| crystal | system | theory | remark | r(Si–C) for the bond being formed [Å] | Mayer bond order (MBO) of the Si–C bond being formed |
|---|---|---|---|---|---|
| transition state of the gas-phase reaction CoCp2 + Si(NH2)4 → Co(NH2)Cp + Si(NH2)3(cyclo[CHCHCHCHCH]) | doublet path; second reactant: a molecular model of an amino group; surface modeled: silicon nitride | ωB97X-D3(BJ) | another of the model's groups binds in the highest saddle, which may lie too low | 2.48 | 0.40 |